Calculated properties

We ran r2SCAN meta-GGA on monoclinic BaLa2TeO7 in #14 and found that its mean Bader basin volume (Ba) is 22.8 Å³, its mean Bader basin volume (La) is 18.0 Å³, its mean Bader basin volume (Te) is 8.4 Å³ and its mean Bader basin volume (O) is 13.7 Å³. We ran r2SCAN meta-GGA on orthorhombic La6AuZn5 in #71 and found that its mean Bader basin volume (La) is 25.2 Å³, its mean Bader basin volume (Au) is 32.7 Å³ and its mean Bader basin volume (Zn) is 26.9 Å³. We ran r²SCAN+U on NaBa2CeF8 in I-4m2 and found that its mean Bader basin volume (Na) is 9.6 Å³, its mean Bader basin volume (Ba) is 23.6 Å³, its mean Bader basin volume (Ce) is 17.6 Å³ and its mean Bader basin volume (F) is 16.3 Å³. We ran r2SCAN meta-GGA on monoclinic Fe2Pd3Pt4 in #12 and found that its mean Bader basin volume (Fe) is 10.0 Å³, its mean Bader basin volume (Pd) is 14.5 Å³ and its mean Bader basin volume (Pt) is 17.0 Å³.